Computed values

r2SCAN meta-GGA run on Ga2Zn2Sr (I4/mmm) finished: flat-surface absorptance averaged over the solar spectrum = 39 %, −ε1/ε2 at 800 nm = 0.27, reflectance (800 nm) = 59 %, visible light transmittance of a film 10 nm thick = 24 %, reflectance difference between polarizations at 800 nm = 22 points, intermediate-to-maximum principal plasma frequency ratio = 0.85
r2SCAN meta-GGA run on Ti2Al7C (R-3m) finished: flat-surface absorptance averaged over the solar spectrum = 18 %, −ε1/ε2 at 633 nm = 1.14, reflectance (633 nm) = 82 %, visible light transmittance of a film 10 nm thick = 10 %, reflectance difference between polarizations at 633 nm = 15 points
r2SCAN meta-GGA run on PtBaP (P-6m2) finished: flat-surface absorptance averaged over the solar spectrum = 48 %, −ε1/ε2 at 800 nm = 0.43, reflectance (800 nm) = 59 %, visible light transmittance of a film 10 nm thick = 56 %, reflectance difference between polarizations at 800 nm = 37 points, intermediate-to-maximum principal plasma frequency ratio = 1
r2SCAN meta-GGA run on pyrite-type SiAs2 (Pa-3) finished: flat-surface absorptance averaged over the solar spectrum = 51 %, −ε1/ε2 at 633 nm = 0.00, reflectance (633 nm) = 50 %, visible light transmittance of a film 10 nm thick = 19 %, reflectance difference between polarizations at 633 nm = 0 points, mean imaginary relative permittivity ε″ due to interband transitions in the 800–2500 nm range = 13.3
r2SCAN meta-GGA run on Sn2CuBa (Cmcm) finished: flat-surface absorptance averaged over the solar spectrum = 47 %, −ε1/ε2 at 800 nm = 0.00, reflectance (800 nm) = 51 %, visible light transmittance of a film 10 nm thick = 32 %, reflectance difference between polarizations at 800 nm = 14 points
r2SCAN meta-GGA run on ordered K0.5Li1.5Au (P4/nmm) finished: flat-surface absorptance averaged over the solar spectrum = 27 %, −ε1/ε2 at 555 nm = 1.91, reflectance (555 nm) = 73 %, visible light transmittance of a film 10 nm thick = 57 %, reflectance difference between polarizations at 555 nm = 25 points
r2SCAN meta-GGA run on SrSb2SeF (P2_1/m) finished: flat-surface absorptance averaged over the solar spectrum = 45 %, −ε1/ε2 at 633 nm = 0.08, reflectance (633 nm) = 55 %, visible light transmittance of a film 10 nm thick = 33 %
r²SCAN+rVV10 run on SnBiTe (P3m1) finished: flat-surface absorptance averaged over the solar spectrum = 10 %, −ε1/ε2 at 633 nm = 4.31, reflectance (633 nm) = 92 %, visible light transmittance of a film 10 nm thick = 28 %, reflectance difference between polarizations at 633 nm = 1 points
r²SCAN+rVV10 run on KTh2Se4S2 (Immm) finished: flat-surface absorptance averaged over the solar spectrum = 62 %, −ε1/ε2 at 633 nm = 0.00, reflectance (633 nm) = 38 %
r2SCAN meta-GGA run on Th3C2As (P-3m1) finished: flat-surface absorptance averaged over the solar spectrum = 60 %, −ε1/ε2 at 633 nm = 0.00, reflectance (633 nm) = 37 %, visible light transmittance of a film 10 nm thick = 43 %, reflectance difference between polarizations at 633 nm = 2 points, intermediate-to-maximum principal plasma frequency ratio = 1
r²SCAN+rVV10 run on NbPbS2 (P6_3/mmc) finished: flat-surface absorptance averaged over the solar spectrum = 52 %, −ε1/ε2 at 633 nm = 0.00, reflectance (633 nm) = 38 %
r2SCAN meta-GGA run on SrPtN (P42/mmc) finished: flat-surface absorptance averaged over the solar spectrum = 49 %, −ε1/ε2 at 633 nm = 0.01, reflectance (633 nm) = 50 %, visible light transmittance of a film 10 nm thick = 71 %
r2SCAN meta-GGA run on PtCa2Sr (Cmcm) finished: flat-surface absorptance averaged over the solar spectrum = 39 %, −ε1/ε2 at 532 nm = 0.87, reflectance (532 nm) = 58 %, visible light transmittance of a film 10 nm thick = 50 %, reflectance difference between polarizations at 532 nm = 18 points
r²SCAN+rVV10 run on AcSbTe3S (P4/nmm) finished: flat-surface absorptance averaged over the solar spectrum = 30 %, −ε1/ε2 at 633 nm = 1.76, reflectance (633 nm) = 72 %
r2SCAN meta-GGA run on PtLi2Ge (F-43m) finished: flat-surface absorptance averaged over the solar spectrum = 22 %, −ε1/ε2 at 633 nm = 3.87, reflectance (633 nm) = 88 %, visible light transmittance of a film 10 nm thick = 63 %, reflectance difference between polarizations at 633 nm = 0 points, mean imaginary relative permittivity ε″ due to interband transitions in the 800–2500 nm range = 17.2
r²SCAN+rVV10 run on Zr2CCl2 (P-3m1) finished: flat-surface absorptance averaged over the solar spectrum = 51 %, −ε1/ε2 at 633 nm = 0.00, reflectance (633 nm) = 54 %